| crystal | space group | case | theory | remark | principal ¹⁷O hyperfine value (smallest in size) [MHz] | principal ¹⁷O hyperfine value (middle in size) [MHz] | principal ¹⁷O hyperfine value (largest in size) [MHz] | core-polarization part of the isotropic ¹⁷O hyperfine coupling [MHz] |
|---|---|---|---|---|---|---|---|---|
| α-quartz silica | P3₂21 | Mg–As defect pair (Mg(Si)–As(Si)), charge 0, spin 1/2, about C1 symmetry, nucleus: O with 1 Si at 1.61 Å and 1 Mg at 1.90 Å, with the most spin | HSE06 | HSE06, which gave the structure, may spread the hole too far | 53.8 | 55.3 | -212 | 74.5 |
| corundum (alumina) | - | vacancy–Ge defect pair (V(O)–Ge(Al)), charge 0, spin 1/2, about C1 symmetry, nucleus: O with 4 Al at 1.86 to 1.99 Å, 3.82 Å from the atom with the most spin | HSE06 | - | -28.3 | -28.4 | -39.3 | 2.33 |
| monoclinic HfO2 | P21/c | interstitial C, charge +3, spin 1/2, about C1 symmetry, nucleus: O with 1 C at 1.39 Å and 3 Hf at 2.24 to 2.30 Å, 1.39 Å from the atom with the most spin | HSE06 | this charge is never the stable one | -9.02 | -10.3 | -50.1 | 9.21 |
| IGZO | P2/m | Mn-for-Ga substitution (Mn(Ga)), Ga and Zn ordered in rows, charge +1, spin 3/2, about Cs symmetry, nucleus: O with 1 Mn at 1.85 Å, 1 Ga at 1.90 Å and 1 Zn at 2.07 Å, 1.85 Å from the atom with the most spin, mean of 2 alike | HSE06 | - | -1.47 | -14.7 | -15.6 | 0.93 |